When lithium copper tungsten oxide (Li₂CuW₂O₈) [P-1, No. 2] is calculated with r²SCAN+U, the mass density is 6.85 g/cm³ and the E_compound − E_competing phases is -12 meV/atom.